| crystal | case | method | remark | Arrhenius activation energy E_a with the adsorbed state as initial state, T = 250 °C [eV] | log k (base 10, k in s⁻¹) for the surface reaction from the adsorbed state at 250 °C | log10 of the rate constant of the reverse reaction in s⁻¹ at 250 °C | log10 of the forward turnover frequency in s⁻¹ at 250 °C, neglecting the reverse reaction |
|---|---|---|---|---|---|---|---|
| amorphous SiO2 with 4.1 Si-CH3 per nm² | reaction BuSH → SBu* + H* (by S-H scission, opening one of the surface's Si-O bonds; BuSH = butanethiol), 1.45 nm² cell, gas at 10 Pa | transition-state theory on rev-vdW-DF2//r2SCAN+rVV10 | this method missed its lab check on sticking probabilities; may include the release of crowding strain; one patch of a glass that a learned potential made; the slab may have a lower form | 1.14 | 0.6 | 7.7 | -7.5 |